When an Al_{Sn} center in tin disulfide in I-42d (1 in 10) is calculated with LAK (remark: doubtful: it includes the strain energy of another functional's geometry), the substitution energy is -0.43 eV.
We ran r2SCAN meta-GGA on a Si_{B} center (site 1 of 2) in InAl3B2As6 in P1 (1 in 4) and found that its substitution energy is -0.82 eV.
We ran PET-OMat-S+D3(BJ) (machine-learned potential) on In substituting for Pb in SrCaPb in Pnma (1 in 8) and found that its substitution energy is 0.82 eV.
We ran HSE06 hybrid DFT on Ga substituting for Hg in HgZn3Se4 in P3m1 (1 in 4) and found that its substitution energy is 0.19 eV.
We ran optB88-vdW on a Sc_{Ta} center in Ba2LaTaO6 in C2/m (1 in 4) (remark: doubtful: it includes the strain energy of another functional's geometry) and found that its substitution energy is 4.00 eV.
We ran HSE06 hybrid DFT on a P_{S} center (site 1 of 2) in Cd5S3Se2 in Cm (1 in 9) (remark: doubtful: it includes the strain energy of another functional's geometry) and found that its substitution energy is 2.79 eV.
We ran GGA-PBEsol on a Ba_{Ca} center in CaNi3Al2 in P6/mmm (1 in 6) and found that its substitution energy is 1.11 eV.
We ran PET-OMat-S+D3(BJ) (machine-learned potential) on a P_{Al} center in tialite (aluminum titanate) (1 in 12) and found that its substitution energy is 5.14 eV.
When a Ge_{Ga} center (next to 4 Sb) in InGa3P2Sb2 in P-4m2 (1 in 12) is calculated with GAM, the substitution energy is 0.83 eV.
When an As_{Te} center in Cd3HgSe2Te2 in Cmm2 (1 in 8) is calculated with mBEEF (remark: doubtful: it includes the strain energy of another functional's geometry), the substitution energy is 1.45 eV.
When a P_{O} center (2-fold site) in BaO8Cl2 in Fddd (1 in 32) is calculated with r2SCAN meta-GGA, the substitution energy is 4.67 eV.
We ran MACE-MPA-0 (machine-learned potential) on a Zr_{Ta} center (site 3 of 4) in TaW in P-1 (1 in 16) and found that its substitution energy is 0.79 eV.
When a P_{As} center in K2NaInAs2 in C2/c (1 in 8) is calculated with HSE06 hybrid DFT, the substitution energy is 0.26 eV.
We ran N12 on a Li_{Au} center in Sr2Pt3AuSi4 in P-4m2 (1 in 4) and found that its substitution energy is 0.30 eV.
When a S_{Te} center (5-fold site) in a sheet of InSbTe2 (1 in 16) is calculated with SevenNet-0 (machine-learned potential), the substitution energy is -0.26 eV.
We ran r2SCAN+SOC on a Sb_{Nb} center (site 1 of 2) in CoNb3S6 in P6_322 (1 in 12) (remark: doubtful: it includes the strain energy of another functional's geometry) and found that its substitution energy is 5.53 eV.